Simulation summary

| Crystal | Space group | System | Theory | Result |
|---|---|---|---|---|
| SnGeSe3S | - | 2D sheet | DFT-PBEsol | EA 5.6 eV |
| PdNiGeSi | P21/m | - | PET-OMat-S (machine-learned potential) | mean atomic volume 14 Å³ per atom |